First-principles data

We ran DFT-HSE06 on α-dilithium oxide (temperature: 300, grain: 20) and found that its lattice thermal conductivity in its best direction at 300 K by the Boltzmann equation in HSE06 is 20.81 W/(m K), its mean lattice thermal conductivity with one isotope of each element at 300 K by the Boltzmann equation in HSE06 is 21.48 W/(m K), its share of the heat-carrying phonons' scattering that is by four-phonon collisions at 300 K by the Boltzmann equation in HSE06 is 11.1 %, its free path beyond which half of the heat is carried at 300 K by the Boltzmann equation in HSE06 is 10.4 nm, its lattice thermal conductivity along a at 300 K by the Boltzmann equation in HSE06 is 20.81 W/(m K) and its lattice thermal conductivity along b at 300 K by the Boltzmann equation in HSE06 is 20.81 W/(m K). We ran DFT-r2SCAN on rhombohedral CaSe2Zr in R-3m, rhombohedral and found that its shear modulus is 35 GPa and its Young's modulus is 91 GPa.